First-principles data

Task: estimate the DFT (r2SCAN) result for an intact Si-O bond near the HfSiO4/Si interface on the (001) face (0.1 Å into the Si from interface 1, the upper (001) face of Si against HfSiO4, total charge 0, reaction: among the atoms of Si-O + H2O, a step that breaks O-H and forms Si-O and O-H) (remark: one path at one site in one model; a more direct path may be much lower; not checked against measurements).
Answer: E_TS − E_IS 1.74 eV and reverse energy barrier 0.51 eV

Q: What does r²SCAN+rVV10 give for Si_2O≡Si dangling bond near the Si(001)/Al2O3 interface (0.6 Å into the Si from interface 2, the lower (001) face of Si against Al2O3, total charge 0, reaction: Si• + HCl → Si-Cl + H) (remark: one path at one site in one model; the released atom ends up bonded, not free; an end point may not be fully relaxed; the climb out of an intermediate well exceeds this barrier; more than one step, with one saddle converged; the path dips below its start; not checked against measurements)?
A: The E_TS − E_IS is 0.17 eV.

Q: What does HSE06+D3(BJ) give for an O DB with two Al back bonds near the amorphous Al2O3/monolayer MoS2 interface (1.2 Å into the amorphous Al2O3 from interface 1, total charge 0, reaction: O-H → bare O + H on a nearby anion) (remark: one path at one site in one model; not checked against measurements)?
A: The E_TS − E_IS is 0.13 eV.

Q: What does LC-ωPBE give for a near-interface Ge dangling-bond defect backed by one Ge and two Si at SiO2 on relaxed Si0.75Ge0.25(001) (0.9 Å into the Si0.75Ge0.25 from interface 1, total charge 0, reaction: Ge• + HF → Ge-F + H) (remark: one path at one site in one model; the released atom ends up bonded, not free; not checked against measurements)?
A: The E_TS − E_IS is 1.64 eV.

Task: estimate the r²SCAN+rVV10 result for a dangling bond on a Ge atom back-bonded to two Ge and one Si, near the interface between SiO2 and unstrained Si0.25Ge0.75(001) (0.5 Å into the Si0.25Ge0.75 from interface 2, total charge 0, reaction: Ge• + HCl → Ge-Cl + H) (remark: one path at one site in one model; a route with other bond changes is lower; not checked against measurements).
Answer: E_TS − E_IS 1.21 eV and reverse energy barrier 0.07 eV

Q: What does DFT (r2SCAN) give for an N dangling bond (backed by three Ga) near the interface of SiO2 on the polar faces of Al0.25Ga0.75N (0.9 Å into the Al0.25Ga0.75N from interface 2, the N face, (000-1), of Al0.25Ga0.75N against SiO2, total charge 0, reaction: N-H + H′2 → N-H′ + HH′) (remark: one path at one site in one model; not checked against measurements)?
A: The E_TS − E_IS is 2.49 eV, the reverse energy barrier is 2.49 eV and the ΔE_rxn is 0.00 eV.

Q: What does hybrid DFT (HSE06) give for an O vacancy near the interface of amorphous Al2O3 on amorphous SiO2 (5.2 Å into the amorphous Al2O3 from interface 1, total charge +2, reaction: H in the O vacancy + H on a nearby anion → the vacancy + H2) (remark: one path at one site in one model; an end point may not be fully relaxed; may include a change elsewhere in the stack; not checked against measurements)?
A: The E_TS − E_IS is 0.50 eV.

Task: estimate the RPBE result for ordinary Si–O bond in the vicinity of the interface of amorphous Y2O3 on amorphous SiO2 (0.7 Å into the amorphous SiO2 from interface 1, total charge 0, reaction: Si-O + H2 → Si-H + H-O) (remark: one path at one site in one model; may include a change elsewhere in the stack; not checked against measurements).
Answer: E_TS − E_IS 1.26 eV, reverse energy barrier 1.29 eV and ΔE_rxn -0.03 eV